First-principles data

HSE run on wurtzite zinc monoxide, vacancy–S complex (VZn–SO), charge +1, spin 1/2, about C1 symmetry, nucleus: Zn with 3 O at 1.92 to 1.93 Å and 1 S at 2.69 Å, 2.69 Å from the atom with the most spin (remark: the isotropic part lacks core polarization) finished: smallest-magnitude principal value of the ⁶⁷Zn hyperfine tensor = 2.09 MHz, ⁶⁷Zn HFC tensor eigenvalue of intermediate magnitude = 3.31 MHz, ⁶⁷Zn HFC tensor eigenvalue of greatest magnitude = 14.9 MHz